crystal; case; theory; remark; result
amorphous InGaZnO₄ quenched at 270 K/ps; "In atom (bonded to 4 O; to 5 O without the defect; 2.51 Å from the defect) at an O vacancy (charge 0; the missing O was bonded to 1 In, 2 Ga and 1 Zn; nearest metals Ga at 1.5 Å, Zn at 1.7 Å, Ga at 2.4 Å, In at 2.5 Å and In at 3.5 Å)"; LAK on r²SCAN geometries; "such values missed their lab check, which had only other elements; a learned potential made the glass"; ¹¹⁵In quadrupolar coupling constant C_Q 173 MHz
amorphous indium gallium zinc oxide with an atomic ratio of In:Ga:Zn = 10:1:1; In atom (bonded to 5 O at 2.07 to 2.27 Å), non-defective cell, melt-quench realization 3; HSE06 on r²SCAN geometries; "such values missed their lab check, which had only other elements; a learned potential made the glass; the sign means little, as η is near 1"; ¹¹⁵In quadrupolar coupling constant C_Q -297 MHz
amorphous In-Zn oxide (In:Zn = 1:1); "In atom (bonded to 6 O; 2.60 Å from the defect) at interstitial H (charge -1; as a hydroxyl; nearest metals In at 2.6 Å, In at 2.6 Å, Zn at 2.7 Å, In at 2.7 Å and Zn at 2.7 Å)"; r²SCAN; "such values missed their lab check, which had only other elements; a learned potential made the glass; the structure isn't a minimum in HSE06; it may ionize in a larger cell; metals trap two of the electrons, and in HSE06 such forms are almost never as stable as charge +1; includes a lasting rearrangement of the glass"; "¹¹⁵In quadrupolar coupling constant C_Q 104 MHz; quadrupolar asymmetry 0.87"
amorphous indium gallium zinc oxide with an atomic ratio of In:Ga:Zn = 3:1:1; In atom (bonded to 6 O at 2.03 to 2.36 Å), non-defective cell, melt-quench realization 2; LAK on r²SCAN geometries; "such values missed their lab check, which had only other elements; a learned potential made the glass"; ¹¹⁵In quadrupolar coupling constant C_Q -341 MHz
amorphous In-Ga-Zn oxide (In:Ga:Zn = 2:1:2); "In atom (neighbours O at 2.06, 2.08, 2.13, 2.20 and 2.28 Å; nearest metal Zn at 3.10 Å; 2.53 Å from the defect) at interstitial H (charge +1; as a hydroxyl; nearest metals In at 2.5 Å, Zn at 2.7 Å, In at 2.8 Å, Ga at 2.9 Å and In at 3.1 Å)"; LAK on r²SCAN geometries; "such values missed their lab check, which had only other elements; a learned potential made the glass; the sign means little, as η is near 1"; "¹¹⁵In quadrupolar coupling constant C_Q -334 MHz; quadrupolar asymmetry 1"
amorphous indium gallium zinc oxide with an atomic ratio of In:Ga:Zn = 4:1:1; "In atom (bonded to 6 O; 3.93 Å from the defect) at interstitial H (charge +1; as a hydroxyl; nearest metals Ga at 2.4 Å, In at 2.7 Å, In at 2.7 Å, Ga at 2.9 Å and Ga at 3.1 Å)"; LAK on r²SCAN geometries; "such values missed their lab check, which had only other elements; a learned potential made the glass; the sign means little, as η is near 1"; ¹¹⁵In quadrupolar coupling constant C_Q 145 MHz
amorphous indium gallium zinc oxide with an atomic ratio of In:Ga:Zn = 5:1:3; "In atom (bonded to 6 O; 4.00 Å from the defect) at an O vacancy (charge +2; the missing O was bonded to 3 In and 1 Ga; nearest metals In at 2.3 Å, In at 2.3 Å, Ga at 2.5 Å, In at 2.6 Å and In at 3.4 Å)"; LAK on r²SCAN geometries; "such values missed their lab check, which had only other elements; a learned potential made the glass"; ¹¹⁵In quadrupolar coupling constant C_Q -120 MHz
a-In₂O₃; "In atom (bonded to 5 O; 2.61 Å from the defect) at an O vacancy (charge +2; the missing O was bonded to 3 In; nearest metals In at 2.2 Å, In at 2.4 Å, In at 2.6 Å, In at 3.2 Å and In at 3.6 Å)"; r²SCAN; "such values missed their lab check, which had only other elements; a learned potential made the glass"; "¹¹⁵In quadrupolar coupling constant C_Q 359 MHz; quadrupolar asymmetry 0.11"
amorphous In-Ga-Zn oxide (In:Ga:Zn = 2:3:1); "In atom (bonded to 6 O; 3.63 Å from the defect) at an O vacancy holding one H (charge -1; as H on metal; the missing O was bonded to 1 In and 2 Ga; nearest metals Ga at 2.0 Å, In at 2.1 Å, Ga at 2.2 Å, Ga at 2.6 Å and Ga at 3.4 Å)"; r²SCAN; "such values missed their lab check, which had only other elements; a learned potential made the glass; it may ionize in a larger cell; metals trap two of the electrons, and in HSE06 such forms are almost never as stable as charge +1"; "¹¹⁵In quadrupolar coupling constant C_Q -104 MHz; quadrupolar asymmetry 0.54"
amorphous indium gallium zinc oxide with an atomic ratio of In:Ga:Zn = 5:1:6; "In atom (bonded to 5 O; 2.76 Å from the defect) at an O vacancy (charge +2; the missing O was bonded to 1 In, 1 Ga and 1 Zn; nearest metals Zn at 2.4 Å, Ga at 2.7 Å, In at 2.8 Å, Zn at 3.2 Å and Zn at 3.3 Å)"; HSE06 on r²SCAN geometries; "such values missed their lab check, which had only other elements; a learned potential made the glass"; ¹¹⁵In quadrupolar coupling constant C_Q 324 MHz
amorphous InGaO_x (In/Ga = 3/1); "In atom (bonded to 5 O; 2.05 Å from the defect) at an O vacancy (charge 0; the missing O was bonded to 4 In; nearest metals In at 1.9 Å, In at 2.1 Å, In at 2.3 Å, In at 3.0 Å and Ga at 3.2 Å)"; r²SCAN; "such values missed their lab check, which had only other elements; a learned potential made the glass; it may ionize in a larger cell"; "¹¹⁵In quadrupolar coupling constant C_Q 105 MHz; quadrupolar asymmetry 0.48"
amorphous indium gallium zinc oxide with an atomic ratio of In:Ga:Zn = 2:2:1; In atom (bonded to 6 O at 2.12 to 2.63 Å), non-defective cell, melt-quench realization 6; r²SCAN; "such values missed their lab check, which had only other elements; a learned potential made the glass; the sign means little, as η is near 1"; "¹¹⁵In quadrupolar coupling constant C_Q 207 MHz; quadrupolar asymmetry 0.98"
amorphous In-Ga-Zn oxide (In:Ga:Zn = 3:1:2); In atom (bonded to 5 O at 2.13 to 2.19 Å), defect-free, quenched sample 6; r²SCAN with semicore states; "such values missed their lab check, which had only other elements; a learned potential made the glass"; ¹¹⁵In quadrupolar coupling constant C_Q 236 MHz
amorphous InZnO_x (In/Zn = 5/1); "In atom (neighbours O at 2.10, 2.10, 2.15 and 2.19 Å; H at 1.87 Å; nearest metal Zn at 2.92 Å; 1.87 Å from the defect) at interstitial H (charge -1; as H on metal; nearest metals In at 1.9 Å, In at 2.0 Å, In at 2.2 Å, In at 3.2 Å and Zn at 3.3 Å)"; LAK on r²SCAN geometries; "such values missed their lab check, which had only other elements; a learned potential made the glass; usually not the lowest form at this charge; the sign means little, as η is near 1"; "¹¹⁵In quadrupolar coupling constant C_Q 169 MHz; quadrupolar asymmetry 0.98"
amorphous indium gallium zinc oxide with an atomic ratio of In:Ga:Zn = 2:1:1; "In atom (bonded to 6 O; to 5 O without the defect; 3.80 Å from the defect) at interstitial H (charge -1; as H on metal; nearest metals In at 1.7 Å, In at 2.1 Å, Zn at 2.5 Å, In at 3.2 Å and In at 3.4 Å)"; LAK on r²SCAN geometries; "such values missed their lab check, which had only other elements; a learned potential made the glass; usually not the lowest form at this charge; includes a lasting rearrangement of the glass; the sign means little, as η is near 1"; ¹¹⁵In quadrupolar coupling constant C_Q 189 MHz
amorphous indium gallium zinc oxide with an atomic ratio of In:Ga:Zn = 2:1:3; "In atom (bonded to 5 O and 1 H; to 5 O without the defect; 2.20 Å from the defect) at an O vacancy holding one H (charge -1; as H on metal; the missing O was bonded to 1 In, 2 Ga and 1 Zn; nearest metals Ga at 1.3 Å, In at 1.7 Å, Zn at 2.7 Å, Ga at 3.1 Å and Zn at 3.3 Å)"; HSE06 on r²SCAN geometries; "such values missed their lab check, which had only other elements; a learned potential made the glass; metals trap two of the electrons, and in HSE06 such forms are almost never as stable as charge +1"; ¹¹⁵In quadrupolar coupling constant C_Q 175 MHz
amorphous indium gallium zinc oxide with an atomic ratio of In:Ga:Zn = 4:2:3; In atom (bonded to 5 O at 2.08 to 2.20 Å), non-defective cell, melt-quench realization 1; HSE06 on r²SCAN geometries; "such values missed their lab check, which had only other elements; a learned potential made the glass"; ¹¹⁵In quadrupolar coupling constant C_Q 121 MHz